Calculated properties

## intermetallic Y₃Ni₂CuAl₃ (P-62m)
LDA results
remark: doubtful: it includes the strain energy of another functional's geometry
formation energy: -0.54 eV per atom

## U₃CeB₃C₅ (Pmm2)
SevenNet-0 (machine-learned potential) results
formation energy: -0.43 eV per atom

## cesium silver gold oxide Cs₆AgAuO₂ (P-6m2)
vdW-DF-cx results
formation energy: -0.91 eV per atom

## intermetallic CaLa₄Zn₅ (P4/mmm)
MACE-MPA-0 (machine-learned potential) results
formation energy: -0.31 eV per atom

## cesium barium mercury sulfide Cs₂BaHg₂S₄ (C2/m)
PBEsol results
formation energy: -1.04 eV per atom

## Sn₂GeTe₄ (C2/m)
LDA results
formation energy: -0.11 eV per atom

## Al₂Ga₃N₃Sb₂ (Cm)
r2SCAN results
remark: doubtful: a reported test of magnetic order or of stability may not show what is said of it
formation energy: -0.37 eV per atom

## cesium sodium vanadium oxide Cs₂NaVO₄ (P2₁/m)
r2SCAN results
formation energy: -2.39 eV per atom

## intermetallic TaPt (Pmma)
r2SCAN results
formation energy: -0.66 eV per atom

## ScNi2Zn (P4/mmm)
LDA results
remark: doubtful: it includes the strain energy of another functional's geometry
formation energy: -0.40 eV per atom

## intermetallic Ca₃Ag₇Zn₂ (R-3m)
SOGGA results
remark: doubtful: it includes the strain energy of another functional's geometry
formation energy: -0.22 eV per atom

## LaCoAl (C2/m)
PBEsol results
formation energy: -0.41 eV per atom

## intermetallic SrAl₆ (P4/mmm)
MACE-MPA-0 (machine-learned potential) results
formation energy: -0.04 eV per atom

## intermetallic OsRuRh₈ (P2/m)
PBEsol results
formation energy: 0.01 eV per atom

## Sc₄AsP₂Se (P4/mmm)
r2SCAN results
formation energy: -1.76 eV per atom

## tungsten oxide W₂O₃ (R-3c)
HSE06 results
remark: doubtful: it includes the strain energy of another functional's geometry
formation energy: -1.49 eV per atom

## intermetallic FeRuZn₆ (Cmcm)
PET-OMat-S (machine-learned potential) results
remark: not the ground state
formation energy: -0.08 eV per atom

## PtHf₂Se₄Te₂ (Cm)
r²SCAN+D3(BJ) results
formation energy: -0.98 eV per atom

## tungsten boride W₂B₃ (Imm2)
N12 results
formation energy: -0.43 eV per atom

## yttrium iridium oxide Y₅Ir₂O₁₂ (C2/m)
HSE06 results
remark: doubtful: the cell isn't fully relaxed
formation energy: -2.74 eV per atom

## hafnium tin sulfide HfSn₂S₆ (C2/m)
rev-vdW-DF2 results
formation energy: -0.88 eV per atom

## Ga5P2Sb3 (Imm2)
PET-OMat-S (machine-learned potential) results
formation energy: -0.21 eV per atom

## MgPb7SeS7 (Cm)
r2SCAN results
formation energy: -0.77 eV per atom

## LuCoH3 (Cmcm)
MACE-MPA-0 (machine-learned potential) results
formation energy: -0.56 eV per atom

## zirconium platinum germanide ZrPtGe (P6₃mc)
LDA results
remark: doubtful: it includes the strain energy of another functional's geometry
formation energy: -1.00 eV per atom

## Mg2Cd3SeTe4 (R3m)
HSE06 results
formation energy: -0.80 eV per atom

## ZrTi3Ni4In2Sb2 (C2)
HSE06 results
formation energy: -0.59 eV per atom

## Al₂Mg₂Se₃Te₂ (P-3m1), freestanding sheet, number of layers: 1
MACE-MPA-0+D3(BJ) (machine-learned potential) results
formation energy: -0.87 eV per atom

## ordered CsK₀.₅Na₀.₅AuAs (Pm)
PBEsol results
formation energy: -0.43 eV per atom

## barium manganese iron arsenide BaMnFeAs₂ (I-4m2)
PBEsol results
remark: doubtful
formation energy: -0.60 eV per atom

## strontium platinum palladium phosphide Sr₂Pt₂Pd₂P₃ (I-4m2)
PBEsol results
formation energy: -0.98 eV per atom

## ordered SrNi₂Mg₀.₅Zn₂.₅ (Cmmm)
PBEsol results
formation energy: -0.20 eV per atom